formula  system  functional  remark  result
α-cristobalite SiO2(101) with 4.9 single silanols per nm²  reaction O-SiH3* + glycol → O-SiH2(OCH2CH2OH)* + H2 (co-reactant's ligand exchange; following O-H* + SiH3(NiPr2) → O-SiH3* + HNiPr2; the grafted Si is bonded to one O of the surface), 1.63 nm² cell  HSE06-D3(BJ)//r2SCAN+rVV10  not checked against measurements  energy of adsorption of the unreacted species (exothermic taken as negative) -0.98 eV; ΔE$_{rxn}$ (separated reactants → separated products) -1.39 eV; reaction energy at the best site found, after byproduct desorption and relative to the separated reactants -1.50 eV; relative energy of the adsorbed product state before desorption (separated reactants = 0) -1.45 eV; energy cost of releasing the product molecule from the surface into the gas phase 0.06 eV
4H-SiC(0001), with one OH on each top Si atom  reaction O-H* + InMe3 → O-InMe2* + CH4 (first ligand exchange), 0.98 nm² cell  RPBE//r2SCAN+rVV10  not checked against measurements; on the hexagonally stacked one of this polytype's two terraces  energy of adsorption of the unreacted species (exothermic taken as negative) 0.35 eV; ΔE$_{rxn}$ (separated reactants → separated products) -0.82 eV; relative energy of the adsorbed product state before desorption (separated reactants = 0) -0.71 eV; energy cost of releasing the product molecule from the surface into the gas phase -0.12 eV
hydroxylated HfO$_2$(-111) (monoclinic) with 2.3 terminal OH, 2.3 bridging OH and 2.3 H$_2$O per square nanometre  reaction O-H* + InMe3 → O-InMe2* + CH4 (first ligand exchange), 1.31 nm² surface cell  rev-vdW-DF2//r2SCAN+rVV10  not checked against measurements; other bonds change too  precursor-state adsorption energy before reaction (negative = bound) -0.78 eV
H-terminated Ge(110) except at the reaction site  reaction Si3H8(g) → Si3H7* + H* (dissociative adsorption) at two bonded surface atoms (bare Ge and bare Ge), 1.36 nm² surface cell  RPBE//r2SCAN+rVV10  not checked against measurements  precursor-state adsorption energy before reaction (negative = bound) 0.33 eV; reaction energy ΔE, separated reactants → product -0.69 eV
bare GaAs(110)  etch step *Ga + *AsH2 + HF(g) → *Ga-F + AsH3(g) (HF turning AsH2 into AsH3; once the site has reacted with 2 HF), 1.35 nm² cell  rev-vdW-DF2//r2SCAN+rVV10  not checked against measurements  adsorption energy of the pre-reaction complex (negative if exothermic) -0.29 eV; ΔE (separated reactants → separated products) 0.28 eV; E(separated products) − E(separated reactants) at the best site found -0.11 eV; relative energy of the adsorbed product state (separated reactants = 0) -0.59 eV
otherwise chlorine-terminated Si(001) 2x1 surface  reaction PH2C(CH3)3(g) → PH2* + C(CH3)3* (dissociative adsorption) at the two atoms of one dimer (bare Si and bare Si), 2.36 nm² surface cell  r2SCAN+rVV10  not checked against measurements  precursor-state adsorption energy before reaction (negative = bound) -2.06 eV; reaction energy ΔE, separated reactants → product -2.49 eV
H-covered AlN(0001)-2×2 with N adatoms  reaction B(C2H5)3(g) + H* → B(C2H5)2* + C2H6(g) (exchange with a surface group; the molecule's C atom bonds to the surface group's H atom, and the rest of the molecule stays on the surface) at a surface N adatom, 1.00 nm² supercell  RPBE//r2SCAN+rVV10  not checked against measurements; includes a rearrangement of the surface  energy of adsorption of the unreacted species (exothermic taken as negative) 0.37 eV
clean (10-10) surface of GaN  reaction CBr4(g) → CBr3* + Br* (dissociative adsorption; CBr3 goes to the Ga atom and Br to the N atom) at two bonded surface atoms (bare Ga and bare N), 1.32 nm² surface cell  HSE06-D3(BJ)//r2SCAN+rVV10  not checked against measurements  precursor-state adsorption energy before reaction (negative = bound) -1.24 eV; reaction energy ΔE, separated reactants → product -1.90 eV
β-Si$_3$N$_4$(0001) with 6.0 surface NH$_2$ and 6.0 surface NH species per square nanometre  reaction N-H* + FeCp2 → N-Fe(C5H5)* + CpH (first ligand exchange), 1.50 nm² surface cell  HSE06-D3(BJ)//r2SCAN+rVV10  not checked against measurements  precursor-state adsorption energy before reaction (negative = bound) -0.57 eV; ΔE$_{rxn}$ from the separated reactants to the separated products 0.96 eV; E(separated products, best site found) − E(separated reactants) 0.46 eV